Computed values

HSE06 gives ReMoB2 [Amm2] a polycrystalline transverse sound velocity of 3.732 km/s and a Debye temperature Θ_D from the average sound velocity of 575.3 K.
PBEsol gives ordered Mg0.25Zn0.75O [P-43m] a polycrystalline transverse sound velocity of 2.843 km/s and a Debye temperature Θ_D from the average sound velocity of 418.5 K.
r²SCAN predicts that ordered CaAuAs0.75P0.25 [Cm] (remark: doubtful) has a polycrystalline transverse sound velocity of 2.147 km/s and a Debye temperature Θ_D from the average sound velocity of 254.4 K.
r²SCAN gives In2BiSb [P-4m2] a polycrystalline transverse sound velocity of 1.748 km/s and a Debye temperature Θ_D from the average sound velocity of 174.4 K.
PBEsol gives Na2MoO2S2 [C2/c] (remark: doubtful: it relaxed to a cell whose proportions differ from the given one's by over 8%) a polycrystalline transverse sound velocity of 1.500 km/s and a Debye temperature Θ_D from the average sound velocity of 183.3 K.
PBEsol gives Ag2CdSiSe2Te2 [C2] a polycrystalline transverse sound velocity of 1.605 km/s and a Debye temperature Θ_D from the average sound velocity of 178.1 K.
PET-OMat-S (machine-learned potential) gives Co4Ir2Ni3 [C2/m] a polycrystalline transverse sound velocity of 2.905 km/s and a Debye temperature Θ_D from the average sound velocity of 420.7 K.
MACE-MPA-0 (machine-learned potential) predicts that CsRbPb2I6 [Pmn21] has a polycrystalline transverse sound velocity of 0.995 km/s and a Debye temperature Θ_D from the average sound velocity of 91.33 K.
PBEsol predicts that Cs3KGaI5 [P1] has a polycrystalline transverse sound velocity of 1.083 km/s and a Debye temperature Θ_D from the average sound velocity of 98.39 K.
PBEsol gives ordered Ta0.75Nb0.25As0.25P0.75 [Cm] a polycrystalline transverse sound velocity of 3.344 km/s and a Debye temperature Θ_D from the average sound velocity of 440.5 K.
SOGGA11 gives ordered HgTe0.25S0.75 [P-43m] a polycrystalline transverse sound velocity of 1.522 km/s and a Debye temperature Θ_D from the average sound velocity of 160.9 K.
MACE-MPA-0 (machine-learned potential) predicts that ordered Ba0.5Sr0.5CO3 [Pm] has a polycrystalline transverse sound velocity of 2.271 km/s and a Debye temperature Θ_D from the average sound velocity of 305.7 K.
PBEsol predicts that K2Tl3InBr6 [C2] has a polycrystalline transverse sound velocity of 1.202 km/s and a Debye temperature Θ_D from the average sound velocity of 122.5 K.
PET-OMAD-S (machine-learned potential) gives ordered LaSb0.5As0.5 [P4/mmm] a polycrystalline transverse sound velocity of 1.420 km/s and a Debye temperature Θ_D from the average sound velocity of 151.8 K.
PBEsol gives Hf5Cr [P4/mmm] a polycrystalline transverse sound velocity of 1.803 km/s and a Debye temperature Θ_D from the average sound velocity of 223.1 K.
HSE06 predicts that CaLaIrIn [Amm2] has a polycrystalline transverse sound velocity of 1.846 km/s and a Debye temperature Θ_D from the average sound velocity of 204.5 K.
PET-OMAD-S (machine-learned potential) gives In4Bi3P [P-43m] a polycrystalline transverse sound velocity of 1.426 km/s and a Debye temperature Θ_D from the average sound velocity of 146.8 K.
PBEsol gives AgBO2 [Cc] a polycrystalline transverse sound velocity of 1.633 km/s and a Debye temperature Θ_D from the average sound velocity of 224.1 K.
PET-OMat-S (machine-learned potential) predicts that FeCoPt2Ni4 [C222] has a polycrystalline transverse sound velocity of 2.708 km/s and a Debye temperature Θ_D from the average sound velocity of 386.2 K.
HISS predicts that ordered In0.5Ga0.5Se [P2_1/m] has a polycrystalline transverse sound velocity of 1.261 km/s and a Debye temperature Θ_D from the average sound velocity of 132.3 K.
PET-MAD-S 1.6 (machine-learned potential) gives Li3MgSc4Pt4 [P-1] a polycrystalline transverse sound velocity of 2.101 km/s and a Debye temperature Θ_D from the average sound velocity of 270.4 K.
PBEsol predicts that TaAu [Cmcm] has a polycrystalline transverse sound velocity of 1.791 km/s and a Debye temperature Θ_D from the average sound velocity of 233.6 K.
PET-MAD-S 1.6 (machine-learned potential) gives NaCd2InSeS3 [Cm] a polycrystalline transverse sound velocity of 1.671 km/s and a Debye temperature Θ_D from the average sound velocity of 187.9 K.
MACE-MPA-0 (machine-learned potential) predicts that ordered Mg0.75Zn0.25S0.5Te0.5 [C2] has a polycrystalline transverse sound velocity of 2.228 km/s and a Debye temperature Θ_D from the average sound velocity of 246.6 K.
PET-OMAD-S (machine-learned potential) gives ordered Cu2GeSe0.5S0.5Te2 [Cm] a polycrystalline transverse sound velocity of 1.852 km/s and a Debye temperature Θ_D from the average sound velocity of 215.0 K.
PET-OMAD-S (machine-learned potential) gives ZrSc7Sb4 [I-42m] a polycrystalline transverse sound velocity of 2.636 km/s and a Debye temperature Θ_D from the average sound velocity of 310.5 K.
PBEsol predicts that CaMg3Te4 [P-43m] has a polycrystalline transverse sound velocity of 1.409 km/s and a Debye temperature Θ_D from the average sound velocity of 144.2 K.
MACE-MPA-0 (machine-learned potential) gives Pt8NiAu [P4/m] a polycrystalline transverse sound velocity of 1.682 km/s and a Debye temperature Θ_D from the average sound velocity of 227.1 K.
PBEsol gives ordered CuGa0.5Al0.5Se0.5S1.5 [P1] a polycrystalline transverse sound velocity of 2.836 km/s and a Debye temperature Θ_D from the average sound velocity of 354.8 K.
MACE-MPA-0 (machine-learned potential) predicts that ZnTlInSnP4 [I-4] has a polycrystalline transverse sound velocity of 2.218 km/s and a Debye temperature Θ_D from the average sound velocity of 252.4 K.
PBEsol gives MgZnGeO4 [Imma] a polycrystalline transverse sound velocity of 3.981 km/s and a Debye temperature Θ_D from the average sound velocity of 609.8 K.
r²SCAN gives SrMg5N2Sb2 [I4/mmm] a polycrystalline transverse sound velocity of 3.675 km/s and a Debye temperature Θ_D from the average sound velocity of 458.0 K.